First-principles data

crystal  system  functional  remark  deformation energy of the surface [eV]  deformation energy of the adsorbate [eV]  interaction energy of the deformed adsorbate and surface [eV]  nonlocal dispersion term of the adsorption energy [eV]  zero-point energy change on adsorption [eV]  highest harmonic wavenumber of the adsorbate [cm-1]
CF4(ads) on bare monoclinic-phase HfO2(-111)  adsorbed as the whole molecule, 0.76 per square nanometre  r2SCAN+rVV10  -  0.01  0.02  -0.46  -0.23  0.02  1280
SnCl4 adsorbed on Si(100)-(2×1) with one OH and one H per dimer, all OH on the same side of the row  adsorbed as the whole molecule, 0.85 per square nanometre  r2SCAN+rVV10  at best metastable, as a reacted form is lower in r2SCAN+rVV10  0.22  0.49  -1.54  -0.40  0.02  381
BH3 adsorbed on α-cristobalite SiO2(101) with 2.4 –OSi(CH3)3 and 2.4 –OH per nm²  adsorbed as the whole molecule, 0.61 per square nanometre  r2SCAN+rVV10  distant slab atoms move, so it may depend on the cell's size; one of several forms of this termination; at best metastable, as a reacted form is lower in r2SCAN+rVV10  0.22  0.47  -1.51  -0.18  0.15  2593
CH3 adsorbed on hydroxylated α-Al2O3(0001), with 15.3 bridging OH per nm²  coverage 0.73 per nm², intact  r2SCAN+rVV10  -  0.00  0.00  -0.22  -0.10  0.05  3274